Calculated properties

DFT-r2SCAN run on stannite Cu2CdSnTe4, -0.8% strain applied along the [001] axis finished: strain averaged over the two transverse directions = 0.311 %